Relaxed structures from a DFT study of the ligand transfer F* + AlCl(CH3)2 → Cl* + AlF(CH3)2, which hands Cl to a top Zn atom (originally bonded to 4 F and 1 O) on fluorinated wurtzite ZnO(10-10), with 11.9 F per nm²

They can include metastable forms and reference structures, such as a clean host or a free molecule. Learned potentials proposed many of the starting structures, and made any amorphous part.

A slab (AlC2ClF32H6O48Zn64), relaxed in r2SCAN+rVV10 with the first 72 atoms held:
154
Lattice="12.232 0 0 -5.4269 10.9622 0 0 0 30" pbc="T T F"
F 7.604 2.604 6
F 3.189 5.344 6
F -1.225 8.085 6
F 6.592 10.825 6
F 5.708 0.108 6.566
F 1.293 2.848 6.566
F 9.11 5.589 6.566
F 4.696 8.329 6.566
Zn 0.763 1.065 7.164
Zn 8.58 3.806 7.164
Zn 4.166 6.546 7.164
Zn -0.249 9.287 7.164
Zn 6.806 1.475 7.353
Zn 2.391 4.216 7.353
Zn -2.023 6.957 7.353
Zn 5.794 9.697 7.353
O 2.419 0.333 7.753
O 10.237 3.073 7.753
O 5.822 5.814 7.753
O 1.407 8.554 7.753
F 8.484 0.379 7.923
F 4.069 3.119 7.923
F -0.345 5.86 7.923
F 7.472 8.6 7.923
O 11.643 0.29 8.563
Zn 10.093 1.431 8.645
O 7.228 3.031 8.563
Zn 5.678 4.171 8.645
O 2.813 5.771 8.563
Zn 1.264 6.912 8.645
O -1.601 8.512 8.563
Zn -3.151 9.652 8.645
Zn 3.641 1.34 8.679
Zn -0.774 4.081 8.679
Zn 7.043 6.822 8.679
Zn 2.629 9.562 8.679
F 5.519 0.695 8.988
F 1.105 3.436 8.988
F 8.922 6.176 8.988
F 4.507 8.917 8.988
Zn 12.2 0.006 10.413
Zn 7.785 2.747 10.413
Zn 3.371 5.487 10.413
Zn -1.044 8.228 10.413
O 9.46 1.704 10.505
O 5.045 4.444 10.505
O 0.63 7.185 10.505
O -3.784 9.925 10.505
O 3.331 1.725 10.573
O -1.083 4.466 10.573
O 6.734 7.206 10.573
O 2.319 9.947 10.573
Zn 6.114 0.017 10.766
Zn 1.699 2.757 10.766
Zn -2.716 5.498 10.766
Zn 5.102 8.238 10.766
Zn 9.171 0.023 11.44
Zn 10.832 2.724 11.447
Zn 4.756 2.763 11.44
Zn 0.342 5.504 11.44
Zn 6.417 5.465 11.447
Zn -4.073 8.244 11.44
Zn 2.002 8.205 11.447
Zn -2.412 10.946 11.447
O 0.27 1.677 11.48
O 6.446 1.766 11.519
O 8.087 4.417 11.48
O 2.031 4.507 11.519
O -2.384 7.247 11.519
O 3.673 7.158 11.48
O -0.742 9.898 11.48
O 5.433 9.988 11.519
O 2.48 0.29 13.348
O 8.661 0.389 13.312
O 4.245 3.135 13.307
Zn 8.609 4.038 13.333
O 5.887 5.771 13.342
O -0.16 5.872 13.32
Zn 4.202 6.798 13.343
O 1.471 8.518 13.337
O 7.675 8.609 13.315
Zn 0.805 1.339 13.352
Zn 6.988 1.414 13.368
O 10.308 3.032 13.351
Zn 2.565 4.154 13.377
Zn -1.843 6.9 13.382
Zn -0.22 9.546 13.351
Zn 5.997 9.624 13.366
Zn 7.341 6.846 14.033
Zn 2.911 9.595 14.034
Zn 3.901 1.387 14.057
Zn -0.512 4.133 14.077
O 5.548 0.354 14.181
O 1.128 3.095 14.223
O 8.962 5.784 14.166
O 4.546 8.56 14.186
O 11.669 0.339 14.31
O 7.26 3.067 14.345
O 2.839 5.822 14.337
Zn 9.998 1.366 14.419
Zn 5.583 4.107 14.424
Zn 1.163 6.865 14.423
O -1.533 8.543 14.359
Zn -3.212 9.575 14.448
F 3.309 2.089 15.833
F 6.721 7.489 15.807
F 2.274 10.169 15.845
F -1.088 4.835 15.885
Zn 1.435 2.763 16.131
Zn 9.207 5.41 16.07
Zn 4.875 8.164 16.067
Zn 0.412 10.94 16.063
Zn 0.082 0.069 16.15
Zn 7.883 2.787 16.205
Zn 3.471 5.524 16.185
O 9.423 1.627 16.274
O 5.016 4.385 16.27
O 0.669 7.195 16.301
Zn -0.991 8.254 16.294
O -3.819 9.897 16.274
F -2.775 7.288 16.55
F 5.281 9.943 16.841
F 6.276 1.724 16.893
F 1.806 4.558 16.909
O 0.22 1.717 17.024
O -0.845 9.989 16.981
O 8.013 4.443 17.065
O 3.683 7.175 17.053
Zn 9.042 0.064 17.444
Zn 4.609 2.828 17.482
Zn 0.124 5.718 17.488
Zn 2.057 8.024 17.501
Zn 7.973 8.335 17.463
Zn 10.79 2.339 17.678
Zn 6.361 5.189 17.657
Zn -2.468 10.673 17.677
F 3.471 1.499 18.271
F 6.875 6.972 18.257
F 2.552 9.703 18.295
F -1.093 7.276 18.429
F 9.889 1.084 18.838
F 5.415 3.962 18.825
Cl -0.998 4.255 18.801
F -3.401 9.418 18.825
F 1.261 6.964 19.045
H 0.261 10.133 19.251
Al -0.199 7.659 19.929
C -0.034 9.583 20.145
H -1.006 9.979 20.464
H 0.679 9.838 20.935
H -0.102 5.532 21.392
H -1.724 6.202 21.377
C -0.663 6.469 21.391
H -0.475 6.956 22.352
